Computed values

compound, symmetry, theory, remark, energy of formation [eV/atom]
Ba₂Mg₄P₂SbAs, I4mm, LAK, doubtful: it includes the strain energy of another functional's geometry, -0.92
Cd₂HgCu₂S₅, R3m, GAM, -, -0.12
LiBaGaSb₂, I-4m2, SOGGA11, -, -0.78
SrAuAg, P-6m2, mBEEF, doubtful: it includes the strain energy of another functional's geometry, -0.64
In2P2S2Te3Se3, P1, PBEsol, -, -0.17
BaCaAg₂Zn₂, P-3m1, PET-MAD-S 1.6 (machine-learned potential), -, -0.29
KYPo₂, P6₃/mmc, MS2, doubtful: it includes the strain energy of another functional's geometry, -1.15
ordered Ga₀.₅Al₀.₅P, Pmn2₁, r2SCAN, -, -0.63